Relaxed structures from a DFT study of the reaction SiH2Cl2(g) → SiHCl2* + H* (dissociative adsorption) at the two atoms of one dimer (bare Si and bare Si) on clean Si(001)-2×1

They can include metastable forms and reference structures, such as a clean host or a free molecule. Learned potentials proposed many of the starting structures, and made any amorphous part.

A slab (Cl2H34Si113), relaxed in r2SCAN+rVV10 with the first 64 atoms held:
149
Lattice="15.3748 0 0 0 15.3748 0 0 0 27.5" pbc="T T F"
H 1.922 0.789 6
H 5.766 0.789 6
H 9.609 0.789 6
H 13.453 0.789 6
H 1.922 3.055 6
H 5.766 3.055 6
H 9.609 3.055 6
H 13.453 3.055 6
H 1.922 4.633 6
H 5.766 4.633 6
H 9.609 4.633 6
H 13.453 4.633 6
H 1.922 6.899 6
H 5.766 6.899 6
H 9.609 6.899 6
H 13.453 6.899 6
H 1.922 8.476 6
H 5.766 8.476 6
H 9.609 8.476 6
H 13.453 8.476 6
H 1.922 10.742 6
H 5.766 10.742 6
H 9.609 10.742 6
H 13.453 10.742 6
H 1.922 12.32 6
H 5.766 12.32 6
H 9.609 12.32 6
H 13.453 12.32 6
H 1.922 14.586 6
H 5.766 14.586 6
H 9.609 14.586 6
H 13.453 14.586 6
Si 1.922 1.922 6.968
Si 5.766 1.922 6.968
Si 9.609 1.922 6.968
Si 13.453 1.922 6.968
Si 1.922 5.766 6.968
Si 5.766 5.766 6.968
Si 9.609 5.766 6.968
Si 13.453 5.766 6.968
Si 1.922 9.609 6.968
Si 5.766 9.609 6.968
Si 9.609 9.609 6.968
Si 13.453 9.609 6.968
Si 1.922 13.453 6.968
Si 5.766 13.453 6.968
Si 9.609 13.453 6.968
Si 13.453 13.453 6.968
Si 0 1.922 8.327
Si 3.844 1.922 8.327
Si 7.687 1.922 8.327
Si 11.531 1.922 8.327
Si 0 5.766 8.327
Si 3.844 5.766 8.327
Si 7.687 5.766 8.327
Si 11.531 5.766 8.327
Si 0 9.609 8.327
Si 3.844 9.609 8.327
Si 7.687 9.609 8.327
Si 11.531 9.609 8.327
Si 0 13.453 8.327
Si 3.844 13.453 8.327
Si 7.687 13.453 8.327
Si 11.531 13.453 8.327
Si 3.881 0 9.693
Si 7.651 0 9.692
Si 11.574 0 9.673
Si 15.33 0 9.672
Si 3.889 3.844 9.675
Si 7.646 3.844 9.676
Si 11.568 3.844 9.694
Si 15.338 3.844 9.693
Si 3.879 7.687 9.694
Si 7.651 7.687 9.693
Si 11.575 7.687 9.673
Si 15.331 7.687 9.673
Si 3.889 11.531 9.675
Si 7.645 11.53 9.676
Si 11.567 11.531 9.694
Si 15.338 11.531 9.693
Si 1.904 0 10.937
Si 9.625 -0.001 10.939
Si 1.939 3.845 10.94
Si 9.594 3.845 10.945
Si 1.904 7.688 10.941
Si 9.626 7.687 10.939
Si 1.938 11.531 10.938
Si 9.594 11.529 10.945
Si 13.453 0 11.122
Si 5.767 3.845 11.127
Si 13.453 7.687 11.123
Si 5.767 11.53 11.127
Si 5.767 0 11.158
Si 13.453 3.845 11.158
Si 5.765 7.687 11.158
Si 13.453 11.529 11.158
Si 1.921 1.921 12.265
Si 9.61 1.919 12.268
Si 1.921 5.766 12.268
Si 9.611 5.767 12.269
Si 1.921 9.611 12.267
Si 9.611 9.607 12.269
Si 1.92 13.453 12.264
Si 9.609 13.454 12.269
Si 13.453 1.906 12.546
Si 13.45 5.783 12.55
Si 13.45 9.592 12.55
Si 13.452 13.468 12.547
Si 5.767 1.936 12.55
Si 5.766 5.753 12.552
Si 5.765 9.621 12.553
Si 5.767 13.439 12.55
Si 0.105 1.805 13.799
Si 11.428 1.807 13.799
Si 3.737 2.034 13.799
Si 7.794 2.032 13.803
Si 3.736 5.655 13.801
Si 7.801 5.658 13.792
Si 0.104 5.882 13.802
Si 11.425 5.893 13.807
Si 0.105 9.492 13.802
Si 11.425 9.484 13.805
Si 3.735 9.724 13.801
Si 7.801 9.714 13.793
Si 3.736 13.342 13.797
Si 7.794 13.337 13.806
Si 0.104 13.568 13.799
Si 11.427 13.569 13.8
Si 2.861 0.001 14.531
Si 0.971 3.843 14.527
Si 10.563 3.851 14.518
Si 2.869 7.689 14.542
Si 0.972 11.531 14.529
Si 10.562 11.526 14.519
Si 8.669 15.373 14.536
Si 8.635 7.686 14.619
Si 8.346 3.848 15.245
Si 8.345 11.522 15.249
Si 0.639 -0.001 15.266
Si 10.892 0.001 15.262
Si 3.193 3.843 15.253
Si 0.644 7.687 15.268
Si 10.914 7.689 15.304
Si 3.196 11.535 15.257
H 7.833 7.684 16.416
Cl 5.601 6.02 17.118
Cl 5.603 9.345 17.13
Si 6.715 7.681 17.445
H 7.29 7.676 18.799
